Cd₃HgTe₄ [Cm, No. 8], (010)-plane biaxial strain: -1.5%
functional: HSE06@PBE
computed VBM–CBM gap: 1.0 eV
experimental value: Cd0.75Hg0.25Te (alloy, F-43m): optical gap = 1.03 eV (film, electrodeposited, annealed at 300 C, optical absorption)

Ge₂BiSb₃Se₈ [Cm, No. 8]
functional: HSE06@PBE
remark: doubtful: the step to a band edge, which was taken from another method's bands, may not hold here
computed VBM–CBM gap: 0.2 eV